DFT results

When AlCoLi<sub>3</sub> [P4mm] is calculated with DFT-PBE, the magnetic moment per atom is 0.02 Bohr magnetons per atom.
We ran r2SCAN+U+rVV10 on YAgMnBr6 [Pnn2] and found that its magnetic moment per atom is 0.00 Bohr magnetons per atom.
When BaCuP [P6<sub>3</sub>/mmc] is calculated with r2SCAN+rVV10, the magnetic moment per atom is 0.00 Bohr magnetons per atom.
We ran DFT-PBE on CsPPdS<sub>4</sub> [I4/mcm] and found that its magnetic moment per atom is 0.00 Bohr magnetons per atom.